First-principles data

[PBEsol0] Al₂BiScO₆ (space group R3), Sn-for-Bi substitution, 1 in 4: calculated highest occupied to lowest unoccupied eigenvalue gap = 2.045 eV, total spin moment ms of the cell = 1 μ_B, largest on-site spin moment = 0.397 μ_B
[DFT-r2SCAN] ordered Hf₀.₅Zr₀.₅O₂ (space group Cmmm), neutral Hf-site vacancy, 24-atom cell: calculated highest occupied to lowest unoccupied eigenvalue gap = 0.000 eV
[DFT-r2SCAN] MgPbSeTe (space group R3m), Au-for-Mg substitution, 25% Au: calculated highest occupied to lowest unoccupied eigenvalue gap = 0.000 eV
[DFT-PBEsol] AlGa₃AsSb₃ (space group R3m), neutral As-site vacancy, 32-atom cell: calculated highest occupied to lowest unoccupied eigenvalue gap = 0.000 eV
[r²SCANh] ScCl₃ (space group R-3), Te-for-Cl substitution, under +1.5% of biaxial strain in the (0001) plane, 1 in 24: calculated highest occupied to lowest unoccupied eigenvalue gap = 1.913 eV, total spin moment ms of the cell = 1 μ_B, largest on-site spin moment = 0.482 μ_B
[HSE06@PBE] rutile MgF₂, neutral H in an interstitial position, 24-atom cell: calculated highest occupied to lowest unoccupied eigenvalue gap = 4.025 eV, total spin moment ms of the cell = 1 μ_B, largest on-site spin moment = 0.250 μ_B
[PBE+D3(BJ)] ordered GaTe₀.₅Se₀.₅ (space group P3m1), As-for-Se substitution (site 2 of 4), 25% As: calculated highest occupied to lowest unoccupied eigenvalue gap = 0.000 eV
[DFT (LDA)] Cd3ZnS4 (space group P3m1), neutral Zn interstitial, under -2.4% of biaxial strain in the (0001) plane (on the ordered crystal's own axes), 32-atom cell: calculated highest occupied to lowest unoccupied eigenvalue gap = 0.170 eV
[DFT-r2SCAN] ordered HgS₀.₅Te₀.₅ (space group P6₃mc), neutral interstitial S, 32-atom cell: calculated highest occupied to lowest unoccupied eigenvalue gap = 0.000 eV
[AM05] B3Al4NAs6 (space group Cm), In substituting for B (site 1 of 3), 1 in 9: calculated highest occupied to lowest unoccupied eigenvalue gap = 0.032 eV
[DFT-PBE] In2PN (space group P-4m2), Ge substituting for P, 1 in 8: calculated highest occupied to lowest unoccupied eigenvalue gap = 0.000 eV
[GFN1-xTB (tight binding)] ordered Si₀.₅Ge₀.₅ (space group R3m), Al-for-Si substitution (next to 1 Ge and 3 Si), under +0.5% of biaxial strain in the (0001) plane ({111} on the underlying cubic axes), 1 in 16: calculated highest occupied to lowest unoccupied eigenvalue gap = 0.000 eV
[DFT-PBEsol] ordered Ge₀.₈₇₅Si₀.₁₂₅ (space group R3m), neutral Ge-site vacancy (site 2 of 7), 32-atom cell: calculated highest occupied to lowest unoccupied eigenvalue gap = 0.000 eV
[LAK] Bi₃Y₄Sb (space group Pm-3m): calculated highest occupied to lowest unoccupied eigenvalue gap = 0.000 eV
[PBE0@PBE] α-LiSiNO, neutral N-site vacancy, 32-atom cell: calculated highest occupied to lowest unoccupied eigenvalue gap = 2.344 eV, total spin moment ms of the cell = 1 μ_B, largest on-site spin moment = 0.170 μ_B
[DFT-PBEsol] rock salt CdS, In-for-Cd substitution, 1 in 16: calculated highest occupied to lowest unoccupied eigenvalue gap = 0.000 eV
[DFT (LDA)] ordered Hg₀.₅Zn₀.₅Te (space group R3m), In-for-Zn substitution, 1 in 7: calculated highest occupied to lowest unoccupied eigenvalue gap = 0.000 eV
[HSE03] CoCl₂, Li-for-Co substitution in a sheet, 14.3% Li: calculated highest occupied to lowest unoccupied eigenvalue gap = 0.148 eV, total spin moment ms of the cell = 19 μ_B, largest on-site spin moment = 2.720 μ_B
[DFT-PBE] HgLiP (space group R3m), Se-for-P substitution, under +3% of biaxial strain in the (111) plane, 25% Se: calculated highest occupied to lowest unoccupied eigenvalue gap = 0.000 eV
[r²SCAN+D3(BJ)] W₂S₂SeTe (space group P3m1), neutral W-site vacancy (next to 3 S and 3 Te), 24-atom cell: calculated highest occupied to lowest unoccupied eigenvalue gap = 0.000 eV
[DFT-PBE] ZnGeN₂ (space group P3m1), Fe-for-Ge substitution, 1 in 9 (remark: doubtful: the moment doesn't fit the electron count, so bands are partly filled on this k-mesh): calculated highest occupied to lowest unoccupied eigenvalue gap = 0.000 eV
[DFT-HSE06] WTe₂, Bi-for-W substitution in a sheet, under -0.75% of biaxial strain in its plane, 14.3% Bi (remark: doubtful: the step to a band edge, which was taken from another method's bands, may not hold here): calculated highest occupied to lowest unoccupied eigenvalue gap = 0.000 eV
[GFN1-xTB (tight binding)] ordered Ge₀.₁₂₅Si₀.₈₇₅ (space group R3m), neutral interstitial Ge, 32-atom cell: calculated highest occupied to lowest unoccupied eigenvalue gap = 0.000 eV
[DFT-PBEsol] cubic BAs (space group F-43m), Sn substituting for As, 1 in 16: calculated highest occupied to lowest unoccupied eigenvalue gap = 0.000 eV